DFT results

Task: estimate the r²SCAN result for GaGe2Si4As (Pmm2) (temperature: 300).
Answer: lattice contribution to the thermal conductivity at 300 K, maximized over direction (Boltzmann equation, r2SCAN functional) 58.76 W m⁻¹ K⁻¹, mean κ_lat at 300 K with no phonon–isotope scattering (r2SCAN phonon BTE) 54.28 W m⁻¹ K⁻¹, fractional four-phonon contribution to the inverse lifetime of heat-carrying phonons at 300 K from Boltzmann transport theory at the r2SCAN level 6.8 %, mean free path above which phonons carry half of the heat at 300 K (Boltzmann transport, r²SCAN) 306.3 nm, κ_lat along the a axis at 300 K from the phonon Boltzmann equation in r2SCAN 58.76 W m⁻¹ K⁻¹ and component of the lattice thermal conductivity tensor along b at 300 K (DFT-r2SCAN, BTE) 51.40 W m⁻¹ K⁻¹